{"compound": "near-interfacial V_O in an amorphous ZrO₂/SiO₂ bilayer, both layers amorphous", "system": "4.7 Å from interface 2 in a-ZrO₂, coordinated by 2 Zr", "method": "TASK", "remark": "one site in one model; a metastable level in HSE06; the glass itself may hold the carrier; the same calculation in HSE06 missed its lab check", "transition level above valence band of amorphous ZrO2 (+1/0) [eV]": 4.01}
{"compound": "an O vacancy near the interface of amorphous ZrO2 on amorphous Al2O3", "system": "0.6 Å into the amorphous ZrO2 from interface 1, at a site bonded to 3 Zr", "method": "r2SCAN meta-GGA", "remark": "one site in one model; the glass itself may hold the carrier; not converged with the cell's size; a lower structure may be missing; the same calculation in HSE06 missed its lab check", "transition level above valence band of amorphous ZrO2 (+2/+1) [eV]": 3.22}